Computed values

[HSE06 hybrid DFT] alpha-Al2O3, Pd_Al, charge 0, spin 1/2, about C1 symmetry, nucleus: O with 3 Al at 1.80 to 1.92 Å and 1 Pd at 2.10 Å, 2.1 Å from the atom with the most spin: l = 1 component of the spin population in the atom's PAW sphere = 0.116 electrons
[HSE06 hybrid DFT] monoclinic ZrO2 (P21/c), La_Zr-N_O complex, charge +3, spin 1/2, on the O site with 3 Zr at a mean 2.09 Å, about C1 symmetry, nucleus: O with 1 N at 1.36 Å and 3 Zr at 2.30 to 2.36 Å, 1.36 Å from the atom with the most spin: l = 1 component of the spin population in the atom's PAW sphere = 0.092 electrons
[HSE06 hybrid DFT] Si2N2O (Cmc21), C_N-P_Si complex, charge +1, spin 1/2, about C1 symmetry, nucleus: N with 3 Si at 1.71 to 1.74 Å, 2.84 Å from the atom with the most spin: l = 1 component of the spin population in the atom's PAW sphere = 0.021 electrons
[HSE06 hybrid DFT] β-Ga2O3 (C2/m), Mg on Ga's site next to Zn on Ga's site, charge -1, spin 1/2, on the Ga site with 4 O at a mean 1.84 Å and the Ga site with 6 O at a mean 2.00 Å, about C1 symmetry, nucleus: O with 1 Ga at 1.88 Å, 1 Zn at 1.99 Å and 1 Mg at 2.07 Å, with the most spin: l = 1 component of the spin population in the atom's PAW sphere = 0.658 electrons